C3H9ClSi (P21/m), at 8 GPa by HSE06+D3 → calculated band gap 7.5 eV